First-principles data

crystal	case	functional	remark	average tail tilt angle from the surface normal [deg]
hydroxylated wurtzite ZnO(0001), with 5.6 bridging OH per nm²	ordered monolayer of the aminosilane C10H17NSi (O-H* + R-SiMe2(NMe2) → O-SiMe2R* + HNMe2, R = phenyl), 2.22 molecules per nm², 2 per cell	rev-vdW-DF2	this kind of calculation missed its lab check; the polar slab has an unscreened field; such tilts were far too large	50.5
bare NiAl(110)	ordered monolayer of the phosphonic acid C11H26NO3P (R-PO(OH)2 → RPO3H* + ½ H2, R = 11-aminoundecyl), 3.46 molecules per nm², 2 per cell	rev-vdW-DF2	this kind of calculation missed its lab check; such tilts were far too large	49